FeTe (Fm$\bar{3}$m, cubic)
functional: TASK
remark: not the ground state
magnetic moment per atom: 1.80 Bohr magnetons per atom